Calculated properties

mBEEF predicts that hexagonal NbVNi$_{6}$ in P$\bar{6}$m2 has a volume per atom of 11.4 A^3/atom.

PBEsol gives Pd-site Au in hexagonal CaPt$_{3}$PdB in P6/mmm (substituted fraction x = 1/6) a density of electronic states g(E) within roughly 0.4 eV on either side of the Fermi level of 0.422 states/eV per atom.

r2SCAN+D3(BJ) predicts that a neutral W vacancy (site 2 of 2) in Nb3W4 in R3 (35-atom cell, Nb-rich) has a defect formation energy of 4.38 eV.

HSE06 gives a (11$\bar{2}$0) slab of trigonal Li$_{2}$TiN$_{2}$ in P$\bar{3}$m1 (4.6 Å thick film) a conduction band minimum below the vacuum level of 2.26 eV.

PBEsol gives In-site Sn in tetragonal MgZr$_{2}$In in P4/mmm (substituted fraction x = 1/8) a density of electronic states g(E) within roughly 0.4 eV on either side of the Fermi level of 0.823 states/eV per atom.

PET-OMat-S (machine-learned potential) predicts that orthorhombic Hf$_{2}$TiPt$_{2}$NiAl$_{3}$ in Amm2 has a formation energy per atom of -0.87 eV/atom.

HSE06 predicts that tetragonal Cs$_{2}$CdGeS$_{4}$ in I$\bar{4}$ has a reciprocal of the direction-averaged inverse hole effective mass of 1.624 m₀.

r2SCAN+D3(BJ) predicts that monoclinic TaHf$_{2}$S$_{4}$Se$_{2}$ in Cm has an avg. distance from Se to its 3 NNs of 2.661 Å.

LDA gives Al-site Mn in CaF2-type PtAl$_{2}$ (substituted fraction x = 1/16) a density of electronic states g(E) within roughly 0.4 eV on either side of the Fermi level of 0.434 states/eV per atom, a near-E$_{F}$ spin polarization of -8.73 %, a M$_{tot}$ per cell of 3.705 μB and a largest on-site spin moment of 3.440 μB.

r2SCAN+D3(BJ) predicts that a sheet of MgGeO3 in P21/m (1 layer) has an energy of cleavage of 0.49 J/m2.

PBEsol gives rhombohedral ordered RuSi$_{0.75}$Ge$_{0.25}$ in R3 an excess enthalpy over a mechanical mixture of P213 RuSi and P213 RuGe of 10.29 meV per atom.

TASK gives K2Te5 in C2/m a theoretical width of the largest electronic gap close to E$_{F}$ of 0.856 eV and a theoretical E$_{gap}$ (HOMO-LUMO) of 0.856 eV.

LDA predicts that a neutral Cs vacancy in Cs2BaI4 in C2/m (28-atom cell) (remark: doubtful) has a M$_{tot}$ per cell of 0.498 μB and a largest on-site spin moment of 0.064 μB.

r²SCAN predicts that the (010) surface of InAlN2 in Pna21 (6.6 Å film) has a theoretical band gap E$_{g}$ of 1.63 eV. In the lab, Al0.5In0.5N (alloy, wurtzite, P63mc) shows an optical gap of 2.56 eV (film, sputtered on sapphire, degenerate n-type 10^20-10^21 cm-3, Burstein-Moss shifted).

HSE06 predicts that ErPdGa in Pnma has a density of electronic states g(E) within roughly 0.4 eV on either side of the Fermi level of 0.421 states/eV per atom, a near-E$_{F}$ spin polarization of 4.79 % and a largest on-site spin moment of 3.028 μB.

PBEsol gives orthorhombic Cd$_{4}$ZnS$_{4}$Te in Imm2 (remark: doubtful) a reciprocal of the direction-averaged inverse hole effective mass of 0.515 m₀.

HSEsol gives a (100) slab of orthorhombic K$_{2}$CuVS$_{4}$ in Fddd (5.3 Å thick film) a theoretical band gap E$_{g}$ of 1.14 eV.

r²SCAN gives a (010) slab of monoclinic Na$_{6}$MgSn$_{2}$ in C2/m (10.9 Å thick film) a surface energy per unit area of 0.39 J/m2.

HSE06 gives the (10-10) surface of YRh2Sn in P63/mmc (3.8 Å film) a work function Φ of 3.45 eV.

HSE06 predicts that a (001) slab of cubic SrRhAs in P2$_{1}$3 (13.0 Å thick film) has a work function Φ of 3.40 eV.

HSE06 gives NbMo3As6 in Cm (remark: doubtful: it includes the strain energy of another functional's geometry) a formation energy per atom of -0.40 eV/atom.

HSEsol+SOC predicts that the (110) surface of LaYRuCu in F-43m (12.2 Å film) (remark: doubtful: it includes the strain energy of another functional's geometry) has a surface energy per unit area of 1.09 J/m2.

HSE06 predicts that orthorhombic Zr$_{2}$S in Cmcm (remark: doubtful: the average over energy may be far from the value at the Fermi level itself, and can even change the other way) has a density of electronic states g(E) within roughly 0.4 eV on either side of the Fermi level of 0.348 states/eV per atom.

LDA gives As substituting for Te (site 1 of 2) in Cd2Hg2SeTe3 in Pmm2 (1 in 12) a theoretical E$_{gap}$ (HOMO-LUMO) of 0.000 eV.